DFT results

## Y3Ag4Al2 (space group C2/m, no. 12)
DFT-r2SCAN results
⟨d⟩ from the Ag site to its 3 NNs: 2.712 Å